Computed values

compound & system & method & remark & relative enthalpy at 298 K (vs. separated reactants) [kJ mol⁻¹] \\
\hline
pre-reaction complex of the gas-phase oxidative addition CoCl$_2$ + CH$_4$ → CoH(CH$_3$)Cl$_2$ & quartet & r2SCAN-D4//ωB97X-D3(BJ) & not checked against measurements & -7.9 \\